Computed values

r2SCAN on r2SCAN+rVV10 geometries predicts that a C atom (bonded to 3 H and C; one of 3 alike) of intact adsorbed dicobalt hexacarbonyl tert-butylacetylene on bare m-ZrO2(-111) surface (0.75 nm⁻² coverage) (remark: at best metastable, as a reacted form is lower) has a C Bader charge (ground state) of 0.07 e, a C Bader charge (core-hole state, incl. hole charge) of -1.06 e, a ΔN_Bader of the adsorbate (core-hole state minus ground state, overestimates charge transfer) of 0.13 and a spread of the C 1s initial-state shifts across like atoms (highest minus lowest) of 0.21 eV.
r2SCAN on r2SCAN+rVV10 geometries gives a C atom (bonded to 3 H and Si; one of 3 alike) of intact adsorbed trimethyl(pyrrolidino)silane on TiO2(001) (anatase, hydroxylated, terminal OH at 4.7 nm⁻²) (0.78 nm⁻² coverage) (remark: the real surface's full reconstruction is left out; at best metastable, as a reacted form is lower) a C Bader charge (ground state) of -0.69 e, a C Bader charge (core-hole state, incl. hole charge) of -1.40 e, a ΔN_Bader of the adsorbate (core-hole state minus ground state, overestimates charge transfer) of 0.09 and a spread of the C 1s initial-state shifts across like atoms (highest minus lowest) of 0.34 eV.